Calculated properties

GGA-PBEsol gives a neutral missing Mg atom in trigonal Mg<sub>3</sub>Y<sub>3</sub>PdCuAl (space group P3) (27-atom simulation cell) a DOS near E<sub>F</sub> (about ±0.4 eV) of 0.768 states/eV per atom.

DFT-LDA gives a neutral missing In atom in cubic Ni<sub>6</sub>In<sub>2</sub>C (space group Fm-3m) (36-atom supercell, elemental reference states) (remark: doubtful: it includes the strain energy of another functional's geometry) a formation enthalpy of 2.69 eV.

r²SCAN predicts that a neutral As vacancy (site 2 of 3) in La4As3Se (space group P2/c) (32-atom cell) has a mean radial displacement of the defect's first coordination shell (positive outward) of 0.050 Å and a largest displacement of a host atom of 0.056 Å.

HSE gives neutral interstitial H in rhombohedral RbYIn<sub>2</sub>Cl<sub>6</sub> (space group R3) (30-atom simulation cell) a calculated width of the largest electronic gap close to E<sub>F</sub> of 1.954 eV, a calculated E<sub>LUMO</sub> − E<sub>HOMO</sub> of 1.149 eV, a total magnetization of the cell of 1 Bohr magnetons and a highest spin moment of any atom of 0.164 Bohr magnetons.

MS-PBEl gives neutral Al on the P site in orthorhombic Ga<sub>4</sub>AlN<sub>4</sub>P (space group Imm2) (50-atom simulation cell) a DOS near E<sub>F</sub> (about ±0.4 eV) of 0.082 states/eV per atom.

optB88-vdW gives Hf substituting for Ti in TiMoSi (space group P31m) (1 in 9) (remark: doubtful: it includes the strain energy of another functional's geometry) an energy of substitution of -0.03 eV.

EAM (force field) predicts that the monoclinic TiTa<sub>2</sub>W<sub>4</sub>(001) surface (space group C2/m) (thickness t = 14.2 Å) has a surface energy γ of 3.07 J m-2.

PBEsol+DMFT predicts that NiAl2B2 (space group P4/mbm) has a maximum PM-phase persistent d-shell moment of 0.049 Bohr magnetons, a highest instantaneous on-site magnetic moment of the d electrons of 1.018 Bohr magnetons and an effective mass enhancement of 1.076.

DFT-LDA gives Co2C (space group Pnnm) a DOS near E<sub>F</sub> (about ±0.2 eV) of 0.934 states/eV per atom.

r²SCAN+SOC gives the monoclinic Ba<sub>3</sub>Ag<sub>2</sub>Sn<sub>2</sub>(010) surface (space group C2/m) (thickness t = 7.4 Å) a calculated VBM–CBM gap of 0.00 eV.

HSEsol gives tetragonal PdAsO<sub>4</sub> (space group I4<sub>1</sub>md) a calculated VBM–CBM gap of 0.00 eV.

r²SCAN gives a substitutional Be impurity at the Cu site in orthorhombic La<sub>2</sub>Cu<sub>2</sub>O<sub>5</sub> (space group Pbam) (1 out of 8) a DOS near E<sub>F</sub> (about ±0.4 eV) of 0.217 states/eV per atom.